[HSE06 ΔSCF on r2SCAN geometries] amorphous In-Ga oxide (In:Ga = 1:5), Ga atom (with a share of the trapped electrons; neighbours O at 1.85, 1.92 and 1.94 Å; nearest metal Ga at 2.47 Å; 3.11 Å from the defect) at interstitial H (charge -1; as a hydroxyl; nearest metals Ga at 2.6 Å, In at 2.7 Å, Ga at 2.8 Å, Ga at 3.1 Å and Ga at 3.2 Å) (remark: not checked against measurements; a learned potential made the glass; metals trap two of the electrons, and in HSE06 such forms are almost never as stable as charge +1; includes a lasting rearrangement of the glass; without the cell's charged background, about 0.2 eV higher per unit of positive charge): Ga 2p BE shift vs. mean Ga BE of the defect-free film = -0.47 eV
[HSE06 ΔSCF on r2SCAN geometries] gallium(III) nitride (GaN), interstitial rhodium atom, charge +3, atom: Ga with 4 N at 1.81 to 2.07 Å and 1 Rh at 2.32 Å, 2.3 Å from the defect (remark: such values missed their lab check, which had only other elements): ΔBE(Ga 2p) vs. defect-free bulk = 2.02 eV
[PBEsol ΔSCF on r2SCAN geometries] sapphire (aluminum oxide), substitutional gallium on the aluminum site next to substitutional magnesium on the aluminum site, charge -1, atom: Ga with 6 O at 1.87 to 2.10 Å, part of the defect (remark: such values missed their lab check, which had only other elements): Ga 2p core-level binding energy shift relative to substitutional Ga on the Al site in charge state 0 = -0.49 eV
[HSE06 ΔSCF] SiO2 on (1-100) GaN, Ga atom (bonded to 3 N at 1.85 to 1.89 Å; 4.6 Å from the defect's centre; 1.2 Å into the GaN from the interface) at an N vacancy with added 2 H (charge +3; 0.3 Å into the amorphous SiO2 from the interface) in a stack (remark: atoms' shifts narrowly missed their lab check; one small model of the interface; atoms move off their sites; the passivant doesn't stay bonded at the defect; a lower structure may be missing): Ga 2p CLS vs. the mean BE in the defect-free GaN interior = 2.38 eV
[HSE06 ΔSCF on r2SCAN geometries] amorphous In-Ga-O with In:Ga = 1:1, Ga atom (with a share of the trapped electrons; neighbours O at 1.88, 1.96, 2.00 and 2.22 Å; nearest metal In at 2.86 Å; 1.57 Å from the defect) at an O vacancy with one H 2.1 Å away (charge -1; as H on metal; the missing O was bonded to 2 In and 1 Ga; the metals nearest to the vacant site are Ga at 1.6 Å, In at 2.0 Å, In at 2.2 Å, In at 3.7 Å and Ga at 3.7 Å) (remark: not checked against measurements; a learned potential made the glass; it may ionize in a larger cell; metals trap two of the electrons, and in HSE06 such forms are almost never as stable as charge +1; without the cell's charged background, about 0.2 eV higher per unit of positive charge): Ga 2p BE shift vs. mean Ga BE of the defect-free film = -0.92 eV
[HSE06 ΔSCF] non-crystalline Al2O3 layer over a non-crystalline InGaZn4O7 underlayer, Ga atom (bonded to 5 O at 1.88 to 2.02 Å; bonded to the added O; 0.3 Å into the amorphous InGaZn4O7 from the interface) at interstitial O (charge -2; 0.6 Å into the amorphous Al2O3 from the interface) in a stack (remark: atoms' shifts narrowly missed their lab check; one small model of the interface; includes a wider rearrangement of the stack): Ga 2p core-level shift with respect to the mean binding energy in the interior of a-InGaZn4O7 without the defect = -0.74 eV
[PBEsol ΔSCF on HSE06 geometries] pseudomorphic Al0.25Ga0.75N on GaN(0001), Ga atom (bonded to 3 N at 1.97 to 2.08 Å and 1 Ga at 2.67 Å; 1.8 Å from the defect's centre; 0.9 Å into the GaN from the interface at the Ga face (0001) of GaN) at an N vacancy (charge -1; 1.6 Å into the GaN from the interface at the Ga face (0001) of GaN) in a stack (remark: atoms' shifts narrowly missed their lab check; one small model of the interface; the alloy is an ordered stand-in): Ga 2p CLS vs. the mean BE in the defect-free GaN interior = -0.73 eV, Ga 2p initial-state shift with respect to the average binding energy in the interior of the GaN without the defect = -0.24 eV, Ga 2p core-level shift due to final-state screening, measured from the interior average of the GaN with the defect absent = -0.49 eV
[LAK ΔSCF on r2SCAN geometries] amorphous Ga-Zn oxide (Ga:Zn = 5:1), Ga atom (with a share of the trapped electrons; neighbours O at 1.84, 1.84 and 1.87 Å; nearest metal Ga at 2.40 Å; 1.68 Å from the defect) at an O vacancy (charge 0; the missing O was bonded to 2 Ga and 1 Zn; nearest metals Ga at 1.6 Å, Ga at 1.7 Å, Zn at 2.6 Å, Ga at 3.0 Å and Ga at 3.3 Å) (remark: not checked against measurements; a learned potential made the glass): Ga 2p BE shift vs. mean Ga BE of the defect-free film = -0.71 eV
[HSE06 ΔSCF on r2SCAN geometries] amorphous Ga-Zn oxide (Ga:Zn = 2:1), Ga atom (neighbours O at 1.82, 1.83, 1.84 and 2.05 Å; nearest metal Ga at 3.01 Å; 2.62 Å from the defect) at an O vacancy (charge +2; the missing O was bonded to 2 Ga and 1 Zn; nearest metals Zn at 1.8 Å, Ga at 2.1 Å, Ga at 2.6 Å, Zn at 3.0 Å and Ga at 3.3 Å) (remark: not checked against measurements; a learned potential made the glass; without the cell's charged background, about 0.2 eV higher per unit of positive charge): Ga 2p BE shift vs. mean Ga BE of the defect-free film = 0.42 eV
[LAK ΔSCF on r2SCAN geometries] amorphous Ga-Zn oxide (Ga:Zn = 1:1), Ga atom (neighbours O at 1.83, 1.88 and 1.90 Å; H at 1.56 Å; nearest metal Zn at 3.03 Å; 1.56 Å from the defect) at interstitial H (charge -1; as H on metal; nearest metals Ga at 1.6 Å, Zn at 2.1 Å, Ga at 2.9 Å, Zn at 3.0 Å and Zn at 3.3 Å) (remark: not checked against measurements; a learned potential made the glass; usually not the lowest form at this charge; without the cell's charged background, about 0.2 eV higher per unit of positive charge): Ga 2p BE shift vs. mean Ga BE of the defect-free film = -0.30 eV
[HSE06 ΔSCF on r2SCAN geometries] gallium(III) phosphide (GaP), gallium–phosphorus divacancy, charge -2, atom: Ga with 4 P at 2.31 to 2.39 Å, 3.8 Å from the defect (remark: such values missed their lab check, which had only other elements; one k-point can split like atoms by about 0.3 eV): ΔBE(Ga 2p) vs. defect-free bulk = -0.86 eV
[r2SCAN ΔSCF on HSE06 geometries] Al2O3 on (0001) GaN, Ga atom (bonded to 2 O at 1.87 to 2.07 Å and 2 N at 1.96 to 1.97 Å; 2.6 Å from the defect's centre; 0.5 Å into the GaN from the interface at the Ga face (0001) of GaN) at an N vacancy with added 2 F (charge +1; 1.1 Å into the GaN from the interface at the Ga face (0001) of GaN) in a stack (remark: atoms' shifts narrowly missed their lab check; one small model of the interface; the glass has partly ordered; includes a wider rearrangement of the stack): Ga 2p CLS vs. the mean BE in the defect-free GaN interior = 1.16 eV
[r2SCAN ΔSCF] amorphous In-Ga-O with In:Ga = 1:2, Ga atom (neighbours O at 1.87, 1.92, 1.96 and 2.00 Å; H at 1.70 Å; nearest metal In at 3.05 Å; 1.7 Å from the defect) at an O vacancy with one H 2.7 Å away (charge -1; as H on metal; the missing O was bonded to 1 In and 2 Ga; the metals nearest to the vacant site are Ga at 0.8 Å, In at 2.3 Å, Ga at 2.8 Å, Ga at 3.2 Å and Ga at 3.5 Å) (remark: not checked against measurements; a learned potential made the glass; metals trap two of the electrons, and in HSE06 such forms are almost never as stable as charge +1; without the cell's charged background, about 0.2 eV higher per unit of positive charge): Ga 2p BE shift vs. mean Ga BE of the defect-free film = -0.28 eV
[r2SCAN ΔSCF] In-Ga-Zn oxide (amorphous, 1:2:1 metal atomic ratio), Ga atom (with a share of the trapped electrons; neighbours O at 1.85, 1.85 and 1.95 Å; nearest metal In at 2.71 Å; 2.54 Å from the defect) at an O vacancy holding one H (charge -1; as H on metal; the missing O was bonded to 1 In and 2 Ga; nearest metals Ga at 1.9 Å, In at 2.0 Å, Ga at 2.5 Å, Zn at 2.7 Å and In at 3.1 Å) (remark: not checked against measurements; a learned potential made the glass; metals trap two of the electrons, and in HSE06 such forms are almost never as stable as charge +1; includes a lasting rearrangement of the glass; without the cell's charged background, about 0.2 eV higher per unit of positive charge): Ga 2p BE shift vs. mean Ga BE of the defect-free film = -0.68 eV
[r2SCAN ΔSCF] amorphous In-Ga-O with In:Ga = 2:1, Ga atom (neighbours O at 1.87, 1.89, 1.90 and 1.93 Å; H at 1.86 Å; nearest metal In at 3.12 Å; 1.86 Å from the defect) at an O vacancy holding one H (charge -1; as H on metal; the missing O was bonded to 2 In and 1 Ga; nearest metals Ga at 1.9 Å, In at 2.1 Å, In at 2.3 Å, In at 3.2 Å and Ga at 3.3 Å) (remark: not checked against measurements; a learned potential made the glass; metals trap two of the electrons, and in HSE06 such forms are almost never as stable as charge +1; without the cell's charged background, about 0.2 eV higher per unit of positive charge): Ga 2p BE shift vs. mean Ga BE of the defect-free film = -0.07 eV
[LAK ΔSCF on r2SCAN geometries] In-Ga-Zn oxide (amorphous, 1:1:2 metal atomic ratio), Ga atom (with a share of the trapped electrons; neighbours O at 1.84, 1.98 and 1.98 Å; nearest metal Ga at 2.48 Å; 1.42 Å from the defect) at an O vacancy with one H 2.1 Å away (charge -1; as H on metal; the missing O was bonded to 2 Ga and 1 Zn; the metals nearest to the vacant site are Ga at 1.4 Å, Ga at 1.4 Å, Zn at 2.1 Å, In at 3.1 Å and Zn at 3.1 Å) (remark: not checked against measurements; a learned potential made the glass; metals trap two of the electrons, and in HSE06 such forms are almost never as stable as charge +1; without the cell's charged background, about 0.2 eV higher per unit of positive charge): Ga 2p BE shift vs. mean Ga BE of the defect-free film = -0.23 eV